At the DD-RSH-CAM level, sodium in an interstitial position in ordered GeSe$_{0.75}$S$_{0.25}$ in P$\bar{1}$ (alloy with an ordered atomic arrangement) (remark: this charge state isn't settled) shows a distance between Na and its nearest neighbor S in the -1 charge state of 2.64 angstrom.